Calculated properties

1. Zr3TiTe8 in R-3m: r2SCAN+D3(BJ) average volume per atom 31 Å^3/atom
2. β-SeO2, Se-site Sn (Sn(Se)) (site 1 of 2), 1/16 substitution: r2SCAN+D3(BJ) calculated largest energy gap near the Fermi level 3.219 eV, calculated ε(lowest unoccupied) − ε(highest occupied) 3.219 eV